At the r²SCAN+SOC level, a (001)-oriented surface of Ag2CuIn4 (space group #12) (10.5 Å thick) (remark: doubtful: it includes the strain energy of another functional's geometry) shows a surface energy of 0.67 J/m².

According to HISS+SOC, the (110) surface of Ba2SrCa (space group P4mm) (13.5 Å film) (remark: doubtful: it includes the strain energy of another functional's geometry) has a surface energy of 0.36 J/m².

According to PET-OMat-S (machine-learned potential), a (110)-oriented surface of Cs2GeBr6 (space group #225) (15.1 Å thick) has a surface energy of 0.06 J/m².

At the DFT (PBEsol) level, a (11-20)-oriented surface of Hf2NbMoC4 (space group #160) (8.0 Å thick) shows a surface energy of 3.34 J/m².

At the DFT (r2SCAN) level, the (001) surface of MoAl4 (space group I4/m) (10.5 Å film) shows a surface energy of 1.90 J/m².

According to DFT (PBEsol), the (0001) surface of Ca2Pd6Si (space group R-3m) (15.1 Å film) has a surface energy of 1.39 J/m².

According to DFT (r2SCAN), a (100)-oriented surface of TaPtNiCu (space group #119) (7.5 Å thick) has a surface energy of 2.49 J/m².

According to DFT (r2SCAN), a (100)-oriented surface of Hf3Al2 (space group #136) (11.2 Å thick) has a surface energy of 2.15 J/m².

At the DFT (r2SCAN) level, a (100)-oriented surface of ZrCoGe (space group #129) (9.5 Å thick) shows a surface energy of 2.14 J/m².

According to hybrid DFT (HSE06), a (100)-oriented surface of LaPtGa2 (space group #63) (8.7 Å thick) (remark: doubtful: it includes the strain energy of another functional's geometry) has a surface energy of 1.22 J/m².

According to hybrid DFT (HSE06), a (001)-oriented surface of KInS (space group #63) (15.0 Å thick) (remark: doubtful: it includes the strain energy of another functional's geometry) has a surface energy of 0.20 J/m².

At the hybrid DFT (HSE06) level, a (100)-oriented surface of ScCoNiGe2 (space group #119) (3.8 Å thick) (remark: doubtful: it includes the strain energy of another functional's geometry) shows a surface energy of 1.54 J/m².